Computed values

r2SCAN gives CaFe2O4-type La2BaO4 a density of 6.34 g/cm³, an energy above competing phases of -13 meV/atom and a cohesive energy of 6.47 eV/atom.

r2SCAN predicts that a (110)-oriented orthorhombic Ni4TbSi surface (Cmmm, No. 65) (non-spin-polarized) has a surface energy of 1.97 J/m2.

r2SCAN gives Dy4Cu3Ga (Im-3m) a mean energy of a set of vacancies of 1.36 eV.

PBEsol predicts that Zr6O (P-31m) has a shear modulus of 53 GPa and a Young's modulus of 138 GPa.

r2SCAN predicts that a (131)-oriented monoclinic YRa5O6 surface (C2/m, No. 12) (remark: on (131), next to O and Ra) has a barrier to splitting gaseous H2 in r2SCAN of 0.181 eV, an energy of H2's fragments side by side in r2SCAN of -0.05 eV and a transition-state energy for splitting H2 in r2SCAN of 0.18 eV.

HSE06 gives orthorhombic AlCdSbTe (Pmn21, No. 31) a theoretical band gap of 1.84 eV.

an optimally tuned hybrid (PBE-based, with a spin-orbit correction) gives SnGe2O6 (C2/c) a theoretical excess of the least direct gap over the band gap, by the optimally tuned hybrid of 0.11 eV.

RPBE gives hexagonal PbPd4Sb3 (P-6m2, No. 187) (slab: large) an adsorption energy of OH by RPBE of 0.39 eV, an adsorption energy of OOH by RPBE of 3.78 eV and an adsorption energy of OH less that of OOH by RPBE of -3.39 eV.

PBEsol predicts that garnet Nd3Li3Te2O12 has a density of 6.04 g/cm³ and an energy above competing phases of -42 meV/atom.

r2SCAN+rVV10 predicts that orthorhombic Hf3C2 (Fddd, No. 70) has a volume of 14.8 Å³/atom.

the study of a defect (r2SCAN+rVV10, against HSE06's band edges) predicts that Sb incorporated on the Te sublattice (SbTe) in tetragonal Hg2SiTe4 (I-4, No. 82) has a defect's formation energy in mid-gap, under the growth that favours it of 0.69 eV.

r2SCAN predicts that B2 ZnZr has a density of 7.09 g/cm³, a cohesive energy of 3.90 eV/atom and a states at Fermi level of 0.158 per eV per atom.

r2SCAN+rVV10 gives a (310)-oriented tetragonal CaLi2GeSe4 surface (I-42m, No. 121) a surface energy of 0.56 J/m2.

r2SCAN predicts that orthorhombic ScAsSe (Pnma, No. 62) has an energy of formation of -1.36 eV/atom.

G0W0 with spin-orbit coupling gives rhombohedral HfCaN2 (R-3m, No. 166) a theoretical band gap of 1.58 eV.

HSE06+D3 gives monoclinic HfSe2I2 (C2/m, No. 12) a theoretical band gap of 1.89 eV.

r2SCAN gives triclinic Mo6InSe4S4 (P1, No. 1) an energy of formation of -0.69 eV/atom.

RPBE gives a (510)-oriented monoclinic Ni7Ti3 surface (C2/m, No. 12) (remark: on (510), next to Ni and Ti) an energy of H2's fragments side by side in RPBE of -1.10 eV.

r2SCAN+U gives triclinic MoVScO7 (P-1, No. 2) a theoretical band gap of 3.39 eV.

r2SCAN predicts that hexagonal Ba8Zn7PtC8O24F16 (P-6, No. 174) (non-spin-polarized) has a volume of 12.6 Å³/atom.

HSE06 gives orthorhombic InAsSe (Pnma, No. 62) a theoretical least direct gap of 1.27 eV and a theoretical band gap with spin-orbit coupling of 1.24 eV.

HSE06 gives Be2Ge2AsP3 (C2) a volume of 17.9 Å³/atom.

r2SCAN gives monoclinic Ca2Si5N8 (Cc, No. 9) a bulk modulus of 175 GPa.

HSE06 gives orthorhombic ZnTm2BaO5 (Pnma, No. 62) (remark: 4f levels left out) a theoretical band gap of 4.75 eV.

r2SCAN predicts that a (010)-oriented orthorhombic InSc3S surface (Pnma, No. 62) (remark: on the Sc side of (010), next to Sc) has a barrier to splitting adsorbed NH3 in r2SCAN of 0.52 eV, a transition-state energy for splitting NH3 in r2SCAN of -0.458 eV and an energy of NH3's fragments side by side in r2SCAN of -2.65 eV.

r2SCAN predicts that a (110)-oriented orthorhombic Ga3Co5 surface (Cmmm, No. 65) has a work function of 4.59 eV.

r2SCAN predicts that a (101)-oriented tetragonal ordered CaZr0.125Ti0.875O3 surface (I4/m, No. 87) has a surface energy of 1.27 J/m2.

r2SCAN predicts that a dilute Nb impurity in B2 iron monosilicide has a heat of solution of Nb of 0.50 eV, a heat of solution of Nb at saturation of 1.67 eV and a change of volume by one atom of Nb of 9.1 Å³.

r2SCAN+D4 predicts that a (0001)-oriented rhombohedral ZrGa2I6 surface (R-3, No. 148) has an ionization energy of 5.50 eV.

r2SCAN gives the (110) surface of antiperovskite Lu3InN (Pm-3m) a surface energy of 1.59 J/m2.

the study of a defect (r2SCAN+rVV10, against HSE06's band edges) gives N on O's site in Cs2PbO2 (P-1) a defect's formation energy in mid-gap, under the growth that favours it of 2.66 eV.

PBEsol gives La6As5Se (C2/m) an energy of formation of -1.66 eV/atom.